Calculated properties

formula, space group, case, functional, result
rhombohedral AlLiNa2F6, "R-3, no. 148", -, "a learned potential, harmonic, on a structure that the potential relaxed and DFT didn't", "lowest zone-center optical phonon frequency (MLIP, imaginary shown as negative) -28 1/cm; highest Γ-point phonon frequency without LO-TO splitting (machine-learning potential) 616 1/cm; lowest phonon frequency at cell-doubling wavevectors from a machine-learning potential (negative if imaginary) 32 1/cm; largest imaginary phonon frequency from a machine-learning potential (given as negative, 0 if none) -28 1/cm; highest phonon wavenumber calculated with a machine-learning force field 708 1/cm"
rhombohedral Ga4Sc3O10, "R-3m, no. 166", -, "a learned potential, harmonic, on a structure that the potential relaxed and DFT didn't", "lowest zone-center optical phonon frequency (MLIP, imaginary shown as negative) 50 1/cm; highest Γ-point phonon frequency without LO-TO splitting (machine-learning potential) 681 1/cm; lowest phonon frequency at cell-doubling wavevectors from a machine-learning potential (negative if imaginary) 22 1/cm; largest imaginary phonon frequency from a machine-learning potential (given as negative, 0 if none) 0 1/cm; highest phonon wavenumber calculated with a machine-learning force field 684 1/cm; first moment of the normalised phonon DOS from a machine-learned potential 357 1/cm"
Y2Cd14Ga3, R-3m, element: Y, "a learned potential, harmonic, on a structure that the potential relaxed and DFT didn't", "lowest zone-center optical phonon frequency (MLIP, imaginary shown as negative) -22 1/cm; highest Γ-point phonon frequency without LO-TO splitting (machine-learning potential) 201 1/cm; lowest phonon frequency at cell-doubling wavevectors from a machine-learning potential (negative if imaginary) -30 1/cm; largest imaginary phonon frequency from a machine-learning potential (given as negative, 0 if none) -30 1/cm; highest phonon wavenumber calculated with a machine-learning force field 211 1/cm"
cubic Ga10Sr4Ge13, "I-43m, no. 217", element: Sr, "a learned potential, harmonic, on a structure that the potential relaxed and DFT didn't", "lowest zone-center optical phonon frequency (MLIP, imaginary shown as negative) 48 1/cm; highest Γ-point phonon frequency without LO-TO splitting (machine-learning potential) 260 1/cm; lowest phonon frequency at cell-doubling wavevectors from a machine-learning potential (negative if imaginary) 39 1/cm; largest imaginary phonon frequency from a machine-learning potential (given as negative, 0 if none) 0 1/cm; highest phonon wavenumber calculated with a machine-learning force field 260 1/cm; first moment of the normalised phonon DOS from a machine-learned potential 144 1/cm"